Crystal, Symmetry, System, Theory, Remark, "κ_L (300 K, massless defect, IFC perturbation only) [W m⁻¹ K⁻¹]"
4H-silicon carbide, "P63mc, #186", "W_i, 4H polytype, neutral, 1e20 defects/cm³, averaged over directions", PBEsol (partly with r2SCAN force constants) + T-matrix and Boltzmann transport, "the same calculation in r2SCAN missed its lab check; from a small supercell, whose images affect the defect strongly; the force constants are rough", 219